Simulation summary

Compound; Space group; Case; Method; Ionization energy [eV]
beta-gallium(III) oxide(100) surface; C2/m; 18.2-Å-thick slab; WC; 7.1
1T-HfS2; P-3m1; sheet, 4 layers; PBE+D3(BJ); 6.3
Pb₃SeTe₂(001) surface; Immm; 20.1-Å-thick slab; DFT (PBEsol); 4.5
In3P2As; P3m1; (11-20) surface, 6.3 Å film; DFT (PBE); 5.0